With PBEsol, we obtain for amorphous Ir50Ti50 (melt-quenched) (remark: a learned potential made the glass) an electronic density of states at the Fermi energy of 0.78 states/(eV atom).